monoclinic ZrSn<sub>3</sub>S<sub>4</sub>Se<sub>4</sub> (C2/m, monoclinic), I-on-S substitution (I<sub>S</sub>) (next to 2 Sn and 1 Zr), 1 of 8 replaced / PBEsol / substitutional energy -0.25 eV
CdHgZn3Te5 (Cm), (010) surface, 4.4 Å film / r2SCAN / ionization potential (IP) 5.52 eV
rhombohedral LaIr<sub>2</sub>CoAl<sub>4</sub> (R-3m, rhombohedral), Ru-on-Ir substitution (Ru<sub>Ir</sub>), 1 of 8 replaced / HSE06 / electronic DOS in a window of about ±0.4 eV centered on the Fermi energy 0.318 states/eV per atom
tetragonal Mn<sub>2</sub>AlSi (I4/mmm, tetragonal) / HSE06 / calculated E<sub>gap</sub> 0.00 eV